Computed values

1. W in Pm-3n, A15 structure, in tension along [110], other stresses relaxed: r2SCAN (remark: past the first instability in r2SCAN) effective elastic modulus of the slowest sound wave at tensile strain ε = 17.5% 31.8 GPa
2. Pt (platinum) in Fm-3m, tensile axis ∥ [100], all other σ_ij = 0: r2SCAN (remark: a lower, probably false magnetic state was set aside) effective elastic modulus of the slowest sound wave at tensile strain ε = 5% 6.3 GPa